Calculations on Be2Te7Cl6 (Pnnm) with r²SCAN+rVV10 yield a formation energy of -0.8 eV per atom.
Calculations on SrLa2MgN (P4/mmm) with r²SCAN+rVV10 yield a formation energy of -0.6 eV per atom.